First-principles data

PET-MAD, anharmonic (SCPH), static frequency at 300 K, on a structure that the potential relaxed and DFT didn't gives Ba$_{6}$Al$_{2}$O$_{8}$(O$_{2}$) (I4/m) (temperature: 300) a static ω(Γ) of the lowest optical branch at room temperature (SCPH, MLIP) of 27 1/cm.